Calculated properties

| Formula | Symmetry | Functional | Remark | S (undoped, third-best conducting axis, 300 K) [μV/K] | S (undoped, third-best conducting axis, 600 K) [μV/K] | S (undoped, third-best conducting axis, 900 K) [μV/K] |
|---|---|---|---|---|---|---|
| Ag2HgGeTe2S2 | C2, #5 | r2SCAN with spin–orbit coupling | The undoped crystal's own electrons and holes change the coefficient by 10 μV/K or more up to 10¹⁹ per cm³ at 600 K and up to 10²⁰ at 900 K, and the second set's often at heavier doping and lower temperature too. Those values, of which some even have their sign reversed, hang on the gap, and on giving electrons and holes the same relaxation time. r2SCAN usually makes a gap too narrow. HSE06 gives these bands a gap of 0.75 eV | -450 | -224 | -177 |